DFT results

Formula	System	Theory	Remark	Result
Zr substituting for Ni at the Σ9 (221)[1-10] symmetric tilt grain boundary in CsCl-type NiAl	zirconium at an areal density of one atom per 0.25 nm² of interface, tensile loading normal to the interface at 0 K, transverse lattice held constant, 56-site bicrystal with a minimum width of 4.0 Å and interfaces 14 Å apart, strain based on the impurity-free bicrystal's length	r2SCAN meta-GGA	a lower structure of the boundary may exist	distance between the Al-Ni neighbours that the load stretches most (at the highest stress) 3.88 Å; radius of the largest void, to the nearest nucleus (at the highest stress) 2.2 Å; largest lateral slip between neighbouring atoms (at the highest stress) 0.5 Å
non-crystalline In–Ga–Zn oxide with [In]:[Ga]:[Zn] = 4:2:3	O atom (neighbours Ga at 1.81 Å (which has 4 O), Ga at 1.87 Å (4 O), Ga at 1.91 Å (4 O); 2.42 Å from the defect) at an O vacancy (charge +2; the missing O was bonded to 2 In and 2 Ga; nearest metals Ga at 2.3 Å, In at 2.3 Å, Ga at 2.6 Å, In at 2.6 Å and In at 3.4 Å), 1 eV smearing, energy calibration from the experimental ZnO peak position	r2SCAN with half a core hole	such values missed their lab check; a learned potential made the glass	leading-edge position of the O K-edge XAS at σ_abs = 0.25 Mb 533.24 eV; E_centroid (O K-edge XAS, 528–548 eV) 539.36 eV; energy of the 1st of 3 peaks in the oxygen K-edge X-ray absorption spectrum 536.3 eV; O K-edge XAS peak position (peak 2 of 3) 538.1 eV; oxygen K-edge NEXAFS peak position (3rd peak out of 3) 546.7 eV
bare Cu(111)	(cyclopentadienyl)tris(dimethylamido)hafnium adsorbed on a full inhibitor layer of butanethiol (bound by BuSH → C4H9S* + ½ H2; 6.1 per nm²), 1.48 nm² cell	transition-state theory on optB88-vdW//r2SCAN+rVV10	not checked against measurements; with estimated vibrations	log10 of the rate constant for non-dissociative desorption in s⁻¹ at 150 °C 11.9
bare W(110) versus amorphous Si₃N₄ with surface densities of 4.3 nm⁻² NH₂ and 4.3 nm⁻² NH	initial uptake of MoCl5 after the inhibitor 1-hexene (100 Pa; a full layer wherever it stays), at 10 Pa precursor	transition-state theory on rev-vdW-DF2//r2SCAN+rVV10 (no better than guessing on published processes)	this method missed its lab check on sticking probabilities; first steps on ideal surfaces, not a film's selectivity; one patch of a glass that a learned potential made; the limits are for a further step that takes 1 s or no time; the slab has a lower form; this approach missed its lab check on selectivity; uptake on Si3N4 may be too high; uptake on W(110) is rough	lower limit of log10 r_uptake(W(110)) − log10 r_uptake(Si₃N₄) at 550 °C 0.2; upper limit of log10 of the uptake rate on W(110) over that on Si₃N₄ at 550 °C 1.2
a-InGaZnO₄	Ga atom (neighbours O at 1.86, 1.89, 1.89, 1.98 and 2.18 Å; nearest metal Zn at 2.91 Å; 4.01 Å from the defect) at interstitial H (charge 0; as H on metal; nearest metals Zn at 1.7 Å, Ga at 2.4 Å, In at 2.7 Å, Zn at 2.8 Å and Ga at 2.9 Å)	r2SCAN meta-GGA	a learned potential made the glass; the structure isn't a minimum in HSE06; this form is never the stable one in HSE06	site-projected s spin magnetisation (PAW sphere) -0.001 electrons; p-orbital spin population in the atom's PAW sphere 0.000 electrons; d spin density integrated over the atom's PAW sphere 0.001 electrons
C substituting for Si at the coincidence interface of tetragonal WSi2(110) with Si-terminated 3C-SiC(111)	most stable site, one solute atom per 0.71 nm², matched at 4:9 surface cells, rotated by 0.2°, SiC strained by -1.7% and -2.5%	r2SCAN meta-GGA	an idealized interface, with no sites tried inside the SiC; a lower, rearranged form isn't counted	solute-to-nearest-Si distance for the C solute 1.91 angstrom; solute-to-nearest-W distance for the C solute 2.24 angstrom; q_Bader of the C solute -1.98 e; Hirshfeld magnetic moment on the C solute atom 0.00 μB; site volume of the C solute from Voronoi tessellation 13.3 Å^3
the reaction CH3CH2CH2CH* → CH3CH2CH2C* + H* on Rh(211)	-	harmonic transition-state theory on optB88-vdW//rev-vdW-DF2	the same calculation in rev-vdW-DF2 missed its lab check on barriers	log10 k_fwd (s⁻¹) at 200 °C 10.0; log10 k_fwd (s⁻¹) at 300 °C 10.4; log10 k_fwd (s⁻¹) at 400 °C 10.7; lg(k_rev/s⁻¹) at 300 °C, site-normalised, unit coverages 6.1
HfO₂(001) (monoclinic, hydroxylated, 7.6 bridging OH/nm²)	band of the O-H stretch of OH bonded to two Hf (one mode per cell) at the reacting site after the step O-H* + HfCl4 → O-HfCl3* + HCl, 1.1 nm² supercell	r2SCAN+rVV10	the product may have lower forms	average length of the bonds undergoing the stretching vibration 0.961 angstrom; longitudinal interatomic force constant (Cartesian IFC) of the bond 50.1 eV/Å²